First-principles data

1. Ta₂C (ditantalum carbide) (space group P-3m1, trigonal), vacancy-mediated migration of titanium, substitutional on the Ta site, paired with V_Ta: DFT (r2SCAN) local magnetic moment on Ti in the transition state 0 μ_B, saddle-point relaxation volume -4.0 Å3, minimum Ti-C distance at the transition state 2.10 angstrom